First-principles data

CsGe (Cmcm) by PBE (remark: doubtful: it includes the strain energy of another functional's geometry) → E_f -0.08 eV per atom
Al₃N₆Sc₂Y (#12) by PBEsol → E_f -1.41 eV per atom
InBGaAl2As5 (R3m) by PBE (remark: doubtful: it includes the strain energy of another functional's geometry) → E_f -0.13 eV per atom
BaGeO3 (P63mc) by MACE-MPA-0 (machine-learned potential) → E_f -2.31 eV per atom
BiGaO₃ (#194) by PBE → E_f -1.43 eV per atom
Se₂Te₂VW (#187) by LDA (remark: doubtful: it includes the strain energy of another functional's geometry) → E_f -0.38 eV per atom
Ge₃Ni₃PtSi (#6) by PBE (remark: doubtful: it includes the strain energy of another functional's geometry) → E_f -0.38 eV per atom
Co₉Pd₅ (#156) by PET-OMat-S (machine-learned potential) → E_f 0.07 eV per atom
GeO₄Zr (#65) by PBEsol → E_f -2.52 eV per atom
Mg₂O₂PY (#139) by SevenNet-l3i5 (machine-learned potential) → E_f -2.15 eV per atom
In3Al4P3As4 (R3m) by PBEsol → E_f -0.33 eV per atom
Cu₃Ni₃Sn₂ (#160) by r²SCAN+rVV10 (remark: doubtful: it includes the strain energy of another functional's geometry) → E_f -0.03 eV per atom
CrGe₂Lu (#63) by PET-OMat-S (machine-learned potential) → E_f -0.21 eV per atom
C₄GeSn₅ (#160) by rev-vdW-DF2 → E_f 0.76 eV per atom
InLiO₂ (#65) by SevenNet-l3i5 (machine-learned potential) → E_f -1.67 eV per atom
Ru2CoAl3 (Pmmm) by PBE → E_f -0.63 eV per atom
O₃PbTi (#38) by PBE → E_f -2.32 eV per atom; vs experiment: O3PbTi (P4mm): formation enthalpy = -1195 kJ/mol (298 K)
CsCl-type AgGd by SevenNet-0 (machine-learned potential) → E_f -0.32 eV per atom
Ge₂S₃Sn (#8) by LDA → E_f -0.38 eV per atom
PtS₄V (#10) by r²SCAN (remark: doubtful: it includes the strain energy of another functional's geometry) → E_f -0.65 eV per atom
HfO₆SnSr₂ (#225) by PBE → E_f -2.75 eV per atom
CuGaSeTe (I212121) by PET-OMat-S (machine-learned potential) → E_f -0.36 eV per atom
Co₂Ga₃Tb (#63) by PBE → E_f -0.45 eV per atom
CNZr₂ (#123), P4/mmm ordering, 22% unlike pairs by PBE → E_f -1.37 eV per atom